Computed values

Formula  Symmetry  System  Theory  Result
orthorhombic MgPt2Ni  Cmmm  -  GGA-PBEsol  V/N 13.8 Å^3/atom
rhombohedral ordered Cd0.25Hg0.75S  R3m  at 0.5 GPa  optB86b-vdW  V/N 25.9 Å^3/atom
B5N2As3  R3m  at 3 GPa  GGA-PBEsol  N(E) within ~0.2 eV of E_F 0.060 states/eV per atom
tetragonal Sc2AlN3  I4/mmm  under uniaxial strain of +2.25% in the [001] direction  QSGW  calculated minimum direct band gap 2.012 eV